Q: What does r2SCAN+rVV10 with HSE06 band edges give for YPO₄(100)/NaYS₂(0001)?
A: The E_v(film) - E_v(substrate) is -4.49 eV and the E_c(film) - E_c(substrate) is 0.201 eV.

Task: estimate the r2SCAN+rVV10 with HSE06 band edges result for trigonal La₂O₃(011̄1)/Sm₂O₂S(0001), coincidence cell 2 (remark: 4f levels left out).
Answer: E_v(film) - E_v(substrate) -0.924 eV and E_c(film) - E_c(substrate) 0.417 eV

Task: estimate the r2SCAN+rVV10 with HSE06 band edges result for Cu₂GeSe₃(010)/La₂Hf₂O₇(110).
Answer: E_v(film) - E_v(substrate) 2.40 eV and E_c(film) - E_c(substrate) -3.02 eV

Task: estimate the r2SCAN+rVV10 with HSE06 band edges result for SrGa₂Te₄(010)/Ge(111).
Answer: E_v(film) - E_v(substrate) -1.14 eV and E_c(film) - E_c(substrate) -0.968 eV

Q: What does r2SCAN+rVV10 with HSE06 band edges give for SrS(100)/Ba₃In₂O₆(001)?
A: The E_v(film) - E_v(substrate) is 1.08 eV and the E_c(film) - E_c(substrate) is 2.38 eV.

Q: What does r2SCAN+rVV10 with HSE06 band edges give for Fm-3m Cs2TeBr6(111) on P63/mmc MoTe2(0001)?
A: The E_v(film) - E_v(substrate) is -1.17 eV and the E_c(film) - E_c(substrate) is 0.0576 eV.

Task: estimate the r2SCAN+rVV10 with HSE06 band edges result for GaAs(110)/CuGaS₂(101).
Answer: E_v(film) - E_v(substrate) 0.569 eV and E_c(film) - E_c(substrate) -0.309 eV

Q: What does r2SCAN+rVV10 with HSE06 band edges give for InAs(100)/SrS(100)?
A: The E_v(film) - E_v(substrate) is 1.81 eV and the E_c(film) - E_c(substrate) is -1.31 eV.

Q: What does r2SCAN+rVV10 with HSE06 band edges give for BaZnF₄(010)/CuInS₂(101)?
A: The E_v(film) - E_v(substrate) is -3.73 eV and the E_c(film) - E_c(substrate) is 2.25 eV.

Task: estimate the r2SCAN+rVV10 with HSE06 band edges result for BaCl₂(001)/Si(100), coincidence cell 2.
Answer: E_v(film) - E_v(substrate) -3.35 eV and E_c(film) - E_c(substrate) 1.78 eV

Task: estimate the r2SCAN+rVV10 with HSE06 band edges result for R-3m KYS2(0001) on F-43m GaAs(111)B, fit 2.
Answer: E_v(film) - E_v(substrate) -1.39 eV and E_c(film) - E_c(substrate) 0.558 eV

Q: What does r2SCAN+rVV10 with HSE06 band edges give for KYS₂(101̄4)/VFeSb(110)?
A: The E_v(film) - E_v(substrate) is -1.75 eV and the E_c(film) - E_c(substrate) is 0.0565 eV.

Task: estimate the r2SCAN+rVV10 with HSE06 band edges result for GeSe(001)/HfGeTe₄(010).
Answer: E_v(film) - E_v(substrate) -0.120 eV and E_c(film) - E_c(substrate) 0.560 eV

Task: estimate the r2SCAN+rVV10 with HSE06 band edges result for P63/mmc LiO(10-12) on P42/mnm TiO2(100), fit 2.
Answer: E_v(film) - E_v(substrate) 0.792 eV and E_c(film) - E_c(substrate) 1.78 eV

Task: estimate the r2SCAN+rVV10 with HSE06 band edges result for Sr₂ZnN₂(001)/Sm₂O₂S(011̄1) (remark: 4f levels left out).
Answer: E_v(film) - E_v(substrate) 1.76 eV and E_c(film) - E_c(substrate) -0.554 eV

Task: estimate the r2SCAN+rVV10 with HSE06 band edges result for Ga₂AsP(100) [zincblende (110)]/RuP₂(010).
Answer: E_v(film) - E_v(substrate) -0.0284 eV and E_c(film) - E_c(substrate) 0.685 eV

Q: What does r2SCAN+rVV10 with HSE06 band edges give for P63/mmc MoS2(0001) on Pmc21 AlGaN2(100) [wurtzite (11-20)]?
A: The E_v(film) - E_v(substrate) is 1.19 eV and the E_c(film) - E_c(substrate) is -1.75 eV.

Q: What does r2SCAN+rVV10 with HSE06 band edges give for K₂SnCl₆(110)/SnO₂(110)?
A: The E_v(film) - E_v(substrate) is -0.282 eV and the E_c(film) - E_c(substrate) is 0.561 eV.

Q: What does r2SCAN+rVV10 with HSE06 band edges give for F-43m CuI(110) on P63/mmc MoTe2(0001)?
A: The E_v(film) - E_v(substrate) is -0.469 eV and the E_c(film) - E_c(substrate) is 0.878 eV.

Q: What does r2SCAN+rVV10 with HSE06 band edges give for Xe(110)/InS(101)?
A: The E_v(film) - E_v(substrate) is -2.37 eV and the E_c(film) - E_c(substrate) is 2.71 eV.

Q: What does r2SCAN+rVV10 with HSE06 band edges give for InGaAs₂(100) [zincblende (110)]/MgF₂(110)?
A: The E_v(film) - E_v(substrate) is 6.40 eV and the E_c(film) - E_c(substrate) is -2.67 eV.

Q: What does r2SCAN+rVV10 with HSE06 band edges give for Sm₂O₂Te(101)/TbPO₄(100) (remark: 4f levels left out)?
A: The E_v(film) - E_v(substrate) is 3.91 eV and the E_c(film) - E_c(substrate) is -1.97 eV.

Q: What does r2SCAN+rVV10 with HSE06 band edges give for C2/c Bi2Ti4O11(100) on I-4 ZnAl2Se4(001)?
A: The E_v(film) - E_v(substrate) is -1.85 eV and the E_c(film) - E_c(substrate) is -1.53 eV.

Task: estimate the r2SCAN+rVV10 with HSE06 band edges result for KAs(010)/WSe₂(0001).
Answer: E_v(film) - E_v(substrate) 1.07 eV and E_c(film) - E_c(substrate) 1.00 eV